DFT results

As3≡Ga• dangling bond near the HfO₂/GaAs(110) interface, 1.0 Å into the GaAs from interface 2, the lower (110) face of GaAs against HfO2, total charge 0, reaction: Ga• + NH3 → Ga-NH2 + H; HISS (remark: one path at one site in one model; the released atom ends up bonded, not free; not checked against measurements); TS energy referenced to the separated reactants, neutral dangling bond and gas-phase NH₃: 1.23 eV; FS energy referenced to the separated reactants, neutral dangling bond and gas-phase NH₃: 0.11 eV
a Si dangling bond (backed by three O) near the interface of SiO2 on Si(110), 4.3 Å into the amorphous SiO2 from interface 2, total charge 0, reaction: Si• + NH3 → Si-NH2 + H; HISS (remark: one path at one site in one model; the bonds that change differ from those named; an end point may not be fully relaxed; not checked against measurements); TS energy referenced to the separated reactants, neutral dangling bond and gas-phase NH₃: 0.42 eV; FS energy referenced to the separated reactants, neutral dangling bond and gas-phase NH₃: -0.11 eV
near-interface Ge dangling bond (back bonds: 2 Ge, 1 O) in SiO₂ on Ge(001), 0.6 Å into the Ge from interface 1, total charge 0, reaction: Ge• + NH3 → Ge-NH2 + H; RPBE (remark: one path at one site in one model; the bonds that change differ from those named; the released atom ends up bonded, not free; not checked against measurements); TS energy referenced to the separated reactants, neutral dangling bond and gas-phase NH₃: 2.35 eV